antifluorite rubidium oxide (space group Fm-3m, No. 225) / r2SCAN+rVV10 / largest Brillouin figure n⁷p²/ρv 15.3 10⁻⁹ m² s/kg / change of the mean refractive index with pressure 6.05 10⁻³ per GPa / largest stress-optic coefficient 47.4 per TPa / largest acousto-optic figure of merit for longitudinal sound 10.05 10⁻¹⁵ s³/kg
CsGaS2-mC16 (space group C2/c, No. 15) / r2SCAN+rVV10 / largest Brillouin figure n⁷p²/ρv 726.9 10⁻⁹ m² s/kg / change of the mean refractive index with pressure 44.80 10⁻³ per GPa / largest acousto-optic figure of merit for longitudinal sound 60.1 10⁻¹⁵ s³/kg
tetragonal AgFPbSe (space group P4/nmm, No. 129) / r2SCAN+rVV10 / largest Brillouin figure n⁷p²/ρv 652 10⁻⁹ m² s/kg / change of the mean refractive index with pressure 6.74 10⁻³ per GPa / largest stress-optic coefficient 39.87 per TPa / largest acousto-optic figure of merit for longitudinal sound 27.45 10⁻¹⁵ s³/kg
monoclinic GeH6K2Sn (space group P21/m, No. 11) / r2SCAN+rVV10 / largest Brillouin figure n⁷p²/ρv 2024 10⁻⁹ m² s/kg / change of the mean refractive index with pressure 68.93 10⁻³ per GPa / largest stress-optic coefficient 36.4 per TPa / largest acousto-optic figure of merit for longitudinal sound 129.94 10⁻¹⁵ s³/kg
tetragonal tetrathallium mercury hexaiodide (space group P4/mnc, No. 128) / r2SCAN+rVV10 / largest Brillouin figure n⁷p²/ρv 2901.3 10⁻⁹ m² s/kg / change of the mean refractive index with pressure 98.83 10⁻³ per GPa / largest stress-optic coefficient 75.4 per TPa / largest acousto-optic figure of merit for longitudinal sound 479.06 10⁻¹⁵ s³/kg
orthorhombic BaCINO (space group Pnma, No. 62) / r2SCAN+rVV10 / largest Brillouin figure n⁷p²/ρv 251.8 10⁻⁹ m² s/kg / change of the mean refractive index with pressure 17.88 10⁻³ per GPa / largest stress-optic coefficient 7.1 per TPa / largest acousto-optic figure of merit for longitudinal sound 11.56 10⁻¹⁵ s³/kg
hexagonal Ba2IN (space group P63/mmc, No. 194) / r2SCAN+rVV10 / largest Brillouin figure n⁷p²/ρv 583.4 10⁻⁹ m² s/kg / change of the mean refractive index with pressure 19.37 10⁻³ per GPa / largest stress-optic coefficient 56.3 per TPa / largest acousto-optic figure of merit for longitudinal sound 31.34 10⁻¹⁵ s³/kg
orthorhombic Ag5AsCl2S4 (space group Amm2, No. 38) / r2SCAN+rVV10 / largest Brillouin figure n⁷p²/ρv 1285.1 10⁻⁹ m² s/kg / change of the mean refractive index with pressure 19.17 10⁻³ per GPa / largest acousto-optic figure of merit for longitudinal sound 48.7 10⁻¹⁵ s³/kg
triclinic CsH3Se10Si4 (space group P-1, No. 2) / r2SCAN+rVV10 / largest Brillouin figure n⁷p²/ρv 1919.3 10⁻⁹ m² s/kg / change of the mean refractive index with pressure 124.99 10⁻³ per GPa / largest stress-optic coefficient 78.32 per TPa / largest acousto-optic figure of merit for longitudinal sound 320.7 10⁻¹⁵ s³/kg
tetragonal Br2F2HgRb2 (space group I4/mmm, No. 139) / r2SCAN+rVV10 / largest Brillouin figure n⁷p²/ρv 170 10⁻⁹ m² s/kg / change of the mean refractive index with pressure 21.15 10⁻³ per GPa / largest stress-optic coefficient 17.71 per TPa / largest acousto-optic figure of merit for longitudinal sound 22.1 10⁻¹⁵ s³/kg
triclinic BaF2O7Si2Y2 (space group P-1, No. 2) / r2SCAN+rVV10 / largest Brillouin figure n⁷p²/ρv 70.4 10⁻⁹ m² s/kg / change of the mean refractive index with pressure 3.32 10⁻³ per GPa / largest stress-optic coefficient 4.3 per TPa / largest acousto-optic figure of merit for longitudinal sound 1.47 10⁻¹⁵ s³/kg
triclinic InRbS6Si2 (space group P1, No. 1) / r2SCAN+rVV10 / largest Brillouin figure n⁷p²/ρv 850.8 10⁻⁹ m² s/kg / change of the mean refractive index with pressure 31.93 10⁻³ per GPa / largest stress-optic coefficient 44.1 per TPa / largest acousto-optic figure of merit for longitudinal sound 29.54 10⁻¹⁵ s³/kg